RuNiCu2 in R3m, (11-20) face, 6.4 Å thin film; SevenNet-0 (machine-learned potential); surface energy γ 1.85 J/m²
RbAlS2 in Ama2, (110) face, 13.1 Å thin film; DFT-LDA (remark: doubtful: it includes the strain energy of another functional's geometry); surface energy γ 0.61 J/m²
La2PdGa in P4/mmm, (110) face, 10.3 Å thin film; PET-OMat-S (machine-learned potential); surface energy γ 0.66 J/m²
PtCu8 in I4/mmm, (001) face, 3.6 Å thin film; hybrid DFT (HSE06) (remark: doubtful: it includes the strain energy of another functional's geometry); surface energy γ 1.47 J/m²
CaYRhGa in Amm2, (010) face, 8.1 Å thin film; BEEF-vdW (remark: doubtful: it includes the strain energy of another functional's geometry); surface energy γ 0.91 J/m²
trirutile Ta2VO6, (100) face, 4.8 Å thin film; DFT (r2SCAN) (remark: not the ground state); surface energy γ 1.29 J/m²
KInO2 in P63/mmc, (11-20) face, 8.3 Å thin film; HISS (remark: doubtful: it includes the strain energy of another functional's geometry); surface energy γ 0.94 J/m²
Mn in Pm-3n, (111) face, 4.1 Å thin film; SevenNet-l3i5 (machine-learned potential); surface energy γ 2.83 J/m²
SrMg2Ag in Cmcm, (001) face, 8.4 Å thin film; DFT (r2SCAN); surface energy γ 0.79 J/m²
Nb3Al2 in P4/mbm, (100) face, 17.4 Å thin film; mBEEF (remark: doubtful: it includes the strain energy of another functional's geometry); surface energy γ 2.52 J/m²
GaAl2P2Sb in Cm, (010) face, 6.0 Å thin film; r2SCAN+SOC; surface energy γ 0.83 J/m²
Ru2ZnO6 in P42/mnm, (100) surface, 9.1 Å film; HSE12s (remark: doubtful: it includes the strain energy of another functional's geometry); surface energy γ 0.77 J/m²
Zr5Mo in P4/mmm, (101) face, 9.5 Å thin film; DFT-LDA (remark: doubtful: it includes the strain energy of another functional's geometry); surface energy γ 2.08 J/m²
linzhiite (FeSi2), (001) face, 20.4 Å thin film; TM (remark: doubtful: it includes the strain energy of another functional's geometry); surface energy γ 2.43 J/m²
full-Heusler Sr2AuBi, (110) face, 11.1 Å thin film; hybrid DFT (HSE06); surface energy γ 0.50 J/m²
WCr in P4/nmm, (001) face, 12.0 Å thin film; BLYP (remark: doubtful: it includes the strain energy of another functional's geometry); surface energy γ 3.05 J/m²